Simulation summary

At the DFT (PBE) level, Nb2VN3 [Immm] shows an atomic volume of 10.2 Å³/atom.